Calculated properties

PBE+D3(BJ) gives As2P5I3 (Cm, #8) (under 2 GPa) (remark: doubtful) a DOS within ~0.2 eV of E_F of 0.321 states/eV per atom.
GGA-PBE gives IrNiGe2 (Pmn21) (+3% biaxial strain in the (001) plane, other dimensions held) a mean NN distance of 2.457 Å, a minimum distance from Ir to its nearest neighbors of 2.468 Å and a maximum first-shell Ir–neighbour separation r_max of 3.095 Å.
r²SCAN gives a sheet of ordered NbS0.5Se1.5 a DOS within ~0.2 eV of E_F of 0.727 states/eV per atom.
r²SCAN+D3(BJ) gives MgSn5O6 (P4mm, #99) ((001) in-plane biaxial strain of +1.6%) a lattice constant a of 3.881 Å, a unit-cell edge length c of 14.01 Å, a volumetric mass density of 5.618 g cm⁻³, a mean NN distance of 2.171 Å, a minimum distance from O to its nearest neighbors of 1.981 Å and a maximum first-shell O–neighbour separation r_max of 2.261 Å.
B3PW91 predicts that PbSiP2 (P3m1, #156) has a theoretical lowest direct band-gap energy E_dir of 1.956 eV.
PET-OMAD-S (machine-learned potential) gives a sheet of Sb2Se2Te (in-plane ε_xx = ε_yy = +4.5%) a lowest ω_opt(Γ) (< 0 if imaginary) of 43.80 cm⁻¹.
r²SCAN predicts that NbFeAs2Cl2 (P-6m2, #187) (FM) has a DOS within ~0.4 eV of E_F of 0.517 states/eV per atom, a degree of spin polarisation around E_F of -17.53 % and a largest local magnetic moment (spin contribution) of 2.194 μ_B.
MACE-MPA-0 (machine-learned potential) predicts that In3PAsSb (Cm, #8) has a volume per atom of 30.4 Å^3/atom.
GGA-PBE gives ordered Ba1.5Sr0.5ZrO4 (Amm2, #38) (remark: doubtful: it includes the strain energy of another functional's geometry) an E_form of -3.08 eV per atom.
PBE+rVV10L gives rutile vanadium(IV) oxide (P4_2/mnm, #136) ((110) in-plane biaxial strain of +2.4%) a theoretical electronic band gap of 0.00 eV. As measured, unstrained VO2 (monoclinic M1, P21/c) has an optical gap of 0.6 eV.
GGA-PBEsol gives NiCu2Sb (Fm-3m, #225) a volumetric mass density of 9.307 g cm⁻³, a mean NN distance of 2.612 Å, a lattice constant a of 6.032 Å and a ⟨d⟩ from the Sb site to its 8 NNs of 2.612 Å.
GGA-PBE gives a sheet of MoHfS4 (remark: doubtful) a largest local magnetic moment (spin contribution) of 0.152 μ_B.